Calculated properties

optB88-vdW//rev-vdW-DF2 run on (CH3)3CN(ads) on Mo(321) (remark: the same calculation in rev-vdW-DF2 missed its lab check) finished: E_f [CH4(g)/NH3(g)/H2(g) reference] = 0.74 eV
r2SCAN run on HfC [Fm-3m], H trapped at a vacancy of C, H next to 6 Hf (remark: not checked against measurements) finished: binding energy of interstitial hydrogen to the vacancy excluding ZPE (positive for attraction) = 1.73 eV, E_bind(H_i–vacancy) incl. ZPE (attraction positive) = 1.90 eV
r2SCAN run on a-InGaZnO4 (cooling rate 270 K/ps), metal with the most spin at an O vacancy (charge +1) (remark: not checked against measurements; a learned potential made the glass; this method's Ga and In couplings were 30 to 70% too small in two measured radicals; the isotropic part lacks core polarization; such forms are almost never the stable ones; some sites may ionize in a larger cell; some sites aren't minima in HSE06; some sites ionize in HSE06) finished: isotropic ⁶⁹Ga hyperfine coupling (mean over 12 sites where that is Ga) = 1565 MHz, isotropic ⁶⁹Ga hyperfine coupling (lowest of 12 sites where that is Ga) = 909 MHz, isotropic ⁶⁹Ga hyperfine coupling (highest of 12 sites where that is Ga) = 2917 MHz, scatter (1σ) of the isotropic ⁶⁹Ga hyperfine coupling (over 12 sites where that is Ga) = 616 MHz
RPBE//rev-vdW-DF2 run on conversion of adsorbed Hf(NH3)I3 to adsorbed Hf(NH2)(HI)I2 on the Hf/N-terminated HfN(100) surface (remark: the program warned about an electronic state) finished: activation energy from the adsorbed reactant = 1.52 eV
r2SCAN+rVV10 run on β-Si3N4(0001) surface with OH and NH densities of 6.0 and 6.0 nm⁻², respectively, reaction O-H* + HfCl4 → O-HfCl3* + HCl at a full inhibitor layer of bis(dimethylamino)dimethylsilane (bound by SiMe2(NMe2)2 + H* → SiC4H12N* + C2H7N; 2.0 per nm²), less one molecule per cell,, 1.50 nm² cell (remark: not checked against measurements; from a constrained structure, not a true saddle; the slab has a lower form) finished: transition-state energy referenced to the reactants at infinite separation = -0.19 eV, energy barrier with respect to the adsorbed state = 1.46 eV, ΔE_TS, inhibited minus uninhibited surface, each at its best site = -0.29 eV
PBEsol ΔSCF on r2SCAN+rVV10 geometries run on Si0.5Ge0.5(100)-(2×1):H with one H per dimer atom, C atom (in C12H15Ru; bonded to 2 H and 2 C; one of 2 alike) of reacted (benzene)(1,3-cyclohexadiene)ruthenium (turned into C12H15Ru (with H from the slab, on Si)), coverage 0.82 per nm² (remark: its lab check passed, but had no case like this; one random arrangement of the alloy; other products may be lower) finished: C 1s core-electron binding energy (CEBE) from the adsorbate-free substrate's vacuum level on a scale anchored to one measured line = 289.70 eV
ωB97M-V/C-PCM//B3LYP-D4 run on the aqueous cleavage of the Ge-Si bond of GeH(GeH3)(SiH3)-SiH3 (a cluster model of SiGe) by OH⁻, 3 further explicit waters, etchant at 1 mol/L, direct path with no adduct (remark: this method missed its lab check) finished: Gibbs free energy of association of the separated reactants into the reactant complex at 25 °C = 43.4 kJ/mol, relative Gibbs energy ΔG of the intermediate (bond cleaved, incoming group bound to the central atom, 25 °C, separated reactants as zero) = 112.6 kJ/mol, Gibbs free energy of the second transition state (H transfer) relative to the separated reactants at 25 °C = 123.1 kJ/mol, Gibbs free energy of the product complex relative to the separated reactants at 25 °C = 39.2 kJ/mol
PBEsol ΔSCF on r2SCAN geometries run on tetragonal rutile SnO2, substitutional antimony on the tin site adjacent to substitutional indium on the tin site, charge 0, atom: O with 1 Sb at 1.96 Å, 1 Sn at 2.06 Å and 1 In at 2.19 Å, 2.0 Å from the defect (remark: such values missed their lab check) finished: O 1s XPS chemical shift relative to the defect-free host = 0.05 eV
RPBE + transition-state theory with a kT/h prefactor run on interfacial Si dangling bond (O₂Si back-bonds) at the Si(110)/SiO2 interface, 1.4 Å into the amorphous SiO2 from interface 1, total charge 0, reaction: Si-H + HF → Si-F + H2 (remark: one path at one site in one model; the products have a lower arrangement; not checked against measurements) finished: decadic logarithm of the ZPVE-corrected rate constant of the reverse reaction in s⁻¹ at 125 °C = -9.7, decadic logarithm of the ZPVE-corrected rate constant of the reverse reaction in s⁻¹ at 400 °C = -0.2
harmonic transition-state theory on r2SCAN+rVV10//rev-vdW-DF2 run on CH2C(CH2)CH2O_ads → TMM_ads + O_ads on the (0001) face of Ru, tmm: trimethylenemethane (remark: the same calculation in rev-vdW-DF2 missed its lab check on barriers) finished: log10 of the forward rate coefficient in s⁻¹ at 200 °C = 5.4, log10 of the forward rate coefficient in s⁻¹ at 300 °C = 6.8, log10 of the forward rate coefficient in s⁻¹ at 400 °C = 7.8, log10 of the reverse rate constant in s⁻¹ at 300 °C, per site at unit coverages = -4.3
HSE06 ΔSCF on r2SCAN+rVV10 geometries run on dried amorphous SiO2 surface with strained, exposed Si and a free OH density of 1.4 nm⁻², surface Si atom (bonded to 4 O, and to O of the adsorbate; 1.5 Å below the adsorbate-free surface's top heavy atom) beside intact adsorbed acetone, coverage 0.69 per nm² (remark: its lab check passed, but had no case like this; one small patch, and a learned potential made the glass; the surface is metastable, as it has a lower form; at best metastable, as a reacted form is lower) finished: Si 2p3/2 core-electron binding energy (CEBE) from the adsorbate-free substrate's vacuum level on a scale anchored to one measured line = 109.58 eV, Si 2p3/2 chemical shift referenced to the substrate's own Si 2p3/2 line = 0.73 eV
r2SCAN + T-matrix and Boltzmann transport run on ZB InAs, substitutional hafnium on the indium site, charge +1, no free-carrier scattering, 1e20 defects/cm³ (remark: this method missed its lab check on dopants that give free carriers; the host's gap nearly or wholly closes in this functional) finished: average phonon-defect scattering rate at 0.5 THz due to the mass difference only = 0.022 ns⁻¹, average phonon-defect scattering rate at 1 THz due to the mass difference only = 0.93 ns⁻¹, average phonon-defect scattering rate at 1.5 THz due to the mass difference only = 16 ns⁻¹, average phonon-defect scattering rate at 2 THz due to the mass difference only = 7.0 ns⁻¹
r2SCAN with HSE06 band edges run on α-Ga2O3 [R-3c], substitutional gold on the gallium site (remark: such peaks were too low in GaN) finished: free-to-bound emission peak (radiative hole capture, initial q = 0) = 1.44 eV
r2SCAN-D4//ωB97X-D3(BJ) run on vapor-phase elimination of atomic I from IrOI2 to give IrOI (remark: not checked against measurements; includes a large, rough spin-orbit shift; a ground state's spin is unsure) finished: energy required to break the bond at T = 0 K = 2.52 eV
DD-RSH-CAM run on bixbyite In2O3, substitutional lanthanum on the indium site, on the 24d site with 6 O neighbours at a mean 2.19 Å (remark: the carriers may be the host's own; a charge may not be stable) finished: highest stable charge q = 2 e
r2SCAN-D4//ωB97X-D3(BJ) run on e + SiH2(THF) → SiH(THF) + H⁻ (dissociative attachment, gas phase), thf: tetrahydrofuran (remark: not checked against measurements) finished: thermochemical threshold at 0 K = 2.48 eV